Q: What does r2SCAN+rVV10 give for triclinic C22H16N2 (space group P-1)?
A: The electron density-of-states effective mass is 2.1 m_0, the effective DOS N_c (T = 300 K) is 7.4e+19 cm⁻³, the energy distance from the lowest conduction band to the next is 0.86 eV, the effective mass of holes is 2.8 m_0, the density-of-states mass m_d* for holes is 2.9 m_0 and the N_v at 300 K is 1.2e+20 cm⁻³.

Q: What does r2SCAN+rVV10 give for PtIrI6Br (space group P312)?
A: The electron density-of-states effective mass is 4.3 m_0, the effective DOS N_c (T = 300 K) is 2.2e+20 cm⁻³, the energy distance from the lowest conduction band to the next is 0.00 eV, the effective mass of holes is 0.48 m_0, the density-of-states mass m_d* for holes is 0.48 m_0 and the N_v at 300 K is 8.2e+18 cm⁻³.

Q: What does r2SCAN+rVV10 give for triclinic C14H15ClN2O (space group P-1)?
A: The electron density-of-states effective mass is 9.5 m_0, the effective DOS N_c (T = 300 K) is 7.4e+20 cm⁻³, the energy distance from the lowest conduction band to the next is 0.15 eV, the effective mass of holes is 11 m_0, the density-of-states mass m_d* for holes is 7.2 m_0 and the N_v at 300 K is 4.9e+20 cm⁻³.

Task: estimate the r²SCAN result for orthorhombic potassium platinum oxide K2PtO2 (space group Cmc2_1).
Answer: electron density-of-states effective mass 9.5 m_0, effective DOS N_c (T = 300 K) 7.3e+20 cm⁻³, energy distance from the lowest conduction band to the next 0.00 eV, effective mass of holes 2.4 m_0, density-of-states mass m_d* for holes 7.3 m_0 and N_v at 300 K 4.9e+20 cm⁻³

Q: What does r2SCAN+rVV10 give for Ag2ZnI4 (space group Pmn21)?
A: The electron density-of-states effective mass is 0.25 m_0, the effective DOS N_c (T = 300 K) is 3.2e+18 cm⁻³, the energy distance from the lowest conduction band to the next is 0.73 eV, the effective mass of holes is 1.3 m_0, the density-of-states mass m_d* for holes is 1.5 m_0 and the N_v at 300 K is 4.5e+19 cm⁻³.

Task: estimate the r²SCAN result for Na2CuF6 (space group P21/c).
Answer: electron density-of-states effective mass 26 m_0, effective DOS N_c (T = 300 K) 3.3e+21 cm⁻³, energy of the next same-spin conduction band above the lowest conduction band 0.55 eV, effective mass of holes 23 m_0, density-of-states mass m_d* for holes 15 m_0 and N_v at 300 K 1.5e+21 cm⁻³

Task: estimate the r2SCAN+U result for rhombohedral BaV(SO4)2 (space group R-3).
Answer: electron density-of-states effective mass 15 m_0, effective DOS N_c (T = 300 K) 1.5e+21 cm⁻³, energy of the next same-spin conduction band above the lowest conduction band 0.00 eV, energy of the opposite-spin conduction band minimum above the CBM 0.23 eV, density-of-states mass m_d* for holes 32 m_0 and N_v at 300 K 4.5e+21 cm⁻³

Q: What does r2SCAN+rVV10 give for matlockite-type BaBrF?
A: The electron density-of-states effective mass is 0.54 m_0, the effective DOS N_c (T = 300 K) is 1e+19 cm⁻³, the energy distance from the lowest conduction band to the next is 0.89 eV, the effective mass of holes is 2.9 m_0, the density-of-states mass m_d* for holes is 5.4 m_0 and the N_v at 300 K is 3.1e+20 cm⁻³.

Q: What does r2SCAN+rVV10 give for Fr2HgTe2 (space group C2/m)?
A: The electron density-of-states effective mass is 0.32 m_0, the effective DOS N_c (T = 300 K) is 4.5e+18 cm⁻³, the energy distance from the lowest conduction band to the next is 1.31 eV, the effective mass of holes is 1.3 m_0, the density-of-states mass m_d* for holes is 2.0 m_0 and the N_v at 300 K is 7e+19 cm⁻³.

Q: What does r²SCAN give for trigonal lithium strontium rhodium fluoride LiSrRhF6 (space group P312)?
A: The electron density-of-states effective mass is 17 m_0, the effective DOS N_c (T = 300 K) is 1.7e+21 cm⁻³, the energy distance from the lowest conduction band to the next is 0.04 eV, the effective mass of holes is 39 m_0, the density-of-states mass m_d* for holes is 35 m_0 and the N_v at 300 K is 5.2e+21 cm⁻³.

Q: What does r2SCAN+rVV10 give for orthorhombic FrAsS3 (space group Immm)?
A: The electron density-of-states effective mass is 1.6 m_0, the effective DOS N_c (T = 300 K) is 5.3e+19 cm⁻³, the energy distance from the lowest conduction band to the next is 0.39 eV, the effective mass of holes is 1.7 m_0, the density-of-states mass m_d* for holes is 3.9 m_0 and the N_v at 300 K is 2e+20 cm⁻³.

Task: estimate the r2SCAN+rVV10 result for monoclinic cesium lanthanum plutonium sulfide Cs3LaPu2S6 (space group C2/m).
Answer: electron density-of-states effective mass 7.4 m_0, effective DOS N_c (T = 300 K) 5e+20 cm⁻³, energy of the next same-spin conduction band above the lowest conduction band 0.01 eV, energy of the opposite-spin conduction band minimum above the CBM 0.52 eV, effective mass of holes 14 m_0 and density-of-states mass m_d* for holes 5.8 m_0

Q: What does r²SCAN give for triclinic Na2H4Te2O7 (space group P-1)?
A: The electron density-of-states effective mass is 3.9 m_0, the effective DOS N_c (T = 300 K) is 2e+20 cm⁻³, the energy distance from the lowest conduction band to the next is 0.10 eV, the effective mass of holes is 4.9 m_0, the density-of-states mass m_d* for holes is 7.1 m_0 and the N_v at 300 K is 4.7e+20 cm⁻³.

Task: estimate the r2SCAN+rVV10 result for K3Pu3TeS8 (space group R-3m).
Answer: electron density-of-states effective mass 18 m_0, effective DOS N_c (T = 300 K) 2e+21 cm⁻³, energy of the next same-spin conduction band above the lowest conduction band 0.00 eV, energy of the opposite-spin conduction band minimum above the CBM 0.15 eV, density-of-states mass m_d* for holes 20 m_0 and N_v at 300 K 2.3e+21 cm⁻³

Task: estimate the r2SCAN+rVV10 result for C28H34CoN4O12 (space group P-1).
Answer: electron density-of-states effective mass 9.4 m_0, effective DOS N_c (T = 300 K) 7.2e+20 cm⁻³, energy of the next same-spin conduction band above the lowest conduction band 0.10 eV, energy of the opposite-spin conduction band minimum above the CBM 0.14 eV, density-of-states mass m_d* for holes 13 m_0 and N_v at 300 K 1.2e+21 cm⁻³

Task: estimate the r²SCAN result for tetragonal lithium strontium nitride Li4SrN2 (space group I4_1/amd).
Answer: electron density-of-states effective mass 0.31 m_0, effective DOS N_c (T = 300 K) 4.2e+18 cm⁻³, energy distance from the lowest conduction band to the next 1.23 eV, effective mass of holes 4.6 m_0, density-of-states mass m_d* for holes 7.2 m_0 and N_v at 300 K 4.9e+20 cm⁻³